{"formula": "In3Ga2Sb2As3", "sg": "#160", "xc": "GGA-PBE", "volume [Å³/atom]": 29.9}
{"formula": "TaSi3C4", "sg": "P3m1", "xc": "PW91", "volume [Å³/atom]": 11.4}